DFT-PBEsol run on orthorhombic VMo2TaSi4 [Pmm2] finished: lowest optical phonon at the zone centre (negative if imaginary) = 42.57 cm⁻¹
r2SCAN+SOC run on V4As2CN [P-3m1] finished: volume = 11.7 Å³ per atom
DFT-PBEsol run on rhombohedral NiBaSi2 [R3m] finished: density of states within about 0.2 eV of the Fermi level = 0.417 states/eV per atom, mean Fermi velocity = 4.287 10⁵ m/s, shear modulus (Hill average) = 39.39 GPa, Young's modulus (Hill average) = 101.5 GPa, elastic constant C11 = 152.6 GPa, elastic constant C12 = 71.30 GPa
r2SCAN+SOC run on rhombohedral Pb4SSe2Te [R3m] finished: hole mass (harmonic mean over directions) = 0.599 m_e
AM05 run on Ni5GeGa [P4/mmm] finished: volume = 11.9 Å³ per atom
rVV10 run on trigonal WVSe3Te [P3m1] finished: magnetic moment = 0.15 μB per atom
DFT-r2SCAN run on chalcopyrite GaAgTe2, +1.2% shear strain between [100] and [001] finished: calculated band gap = 0.73 eV; vs measured: unstrained GaAgTe2 (chalcopyrite, I-42d): band gap 1.32 eV (direct)
DFT-PBEsol run on trigonal Ca2BaBr6 [P-31m], +2.4% uniaxial strain along [0001], other dimensions held finished: energy relative to the unstrained cell = 1.415 meV/atom, uniaxial stress, positive in tension = 0.522 GPa
DFT-PBEsol run on cubic Cs2RbAs [Fm-3m] finished: bulk modulus = 13 GPa
SOGGA11 run on tetragonal BiIn2Ni4Ti4Sb [I-4], -0.5% biaxial strain in the (001) plane finished: volume = 18.5 Å³ per atom
MACE-MPA-0+D3(BJ) (machine-learned potential) run on tetragonal ZnCdMg2O4 [P4mm] finished: shear modulus (Hill average) = 54.55 GPa, Young's modulus (Hill average) = 145.3 GPa, elastic constant C11 = 274.5 GPa, elastic constant C12 = 94.56 GPa, elastic constant C13 = 125.5 GPa, elastic constant C33 = 136.9 GPa
MS1 run on orthorhombic In2ScYN4 [Pmm2], -1% uniaxial strain along [001] finished: calculated band gap = 1.70 eV
DFT (LDA) run on monoclinic ordered Sn0.25Si0.375Ge0.375 [Pm] (remark: doubtful: it includes the strain energy of another functional's geometry) finished: formation energy = 0.11 eV per atom
BEEF-vdW run on tetragonal Au2TaZr5 [P-4m2] finished: volume = 20.6 Å³ per atom
HSE06+BSE run on rhombohedral LaNa2O6I [R-3], +1% biaxial strain in the (11-20) plane (remark: doubtful) finished: binding energy of the lowest direct exciton = 1.621 eV, refractive index at 589 nm with excitons = 1.910
DFT-PBEsol run on rhombohedral GaIn2Au [R3m] finished: density of states within about 0.2 eV of the Fermi level = 0.348 states/eV per atom, mean Fermi velocity = 10.89 10⁵ m/s, shear modulus (Hill average) = 10.07 GPa, Young's modulus (Hill average) = 28.57 GPa, elastic constant C11 = 77.70 GPa, elastic constant C12 = 54.05 GPa